First-principles data

* Zr8C3N2 (110) (C2/m, No. 12), 11.1 Å film: DFT-HSE06 calculated band gap 0.00 eV
* Ga8Co4Mg4CaSr2Ba (I4/mmm, No. 139): DFT-HSE06 calculated band gap 0.00 eV
* SrLaSi4 (I-4m2), (100) surface, 6.6 Å film: DFT-HSE06 calculated band gap 0.00 eV
* Ni2CoMo (Cmcm, No. 63): OFR2 calculated band gap 0.00 eV
* RbSrSb (P4/nmm): DFT-PBEsol calculated band gap 1.19 eV
* HfSi2, (0001) surface slab, about 11 Å thick, with Nb for the outermost Hf: DFT-HSE06 calculated band gap 0.00 eV
* plumboselite (Pb3SeO5) (Cmc21), sheet, 1 layer: DFT-r2SCAN calculated band gap 3.59 eV
* ordered Ta0.5Nb0.5C (001) (I4_1/amd, No. 141), 4.4 Å film: DFT-HSE06 calculated band gap 0.00 eV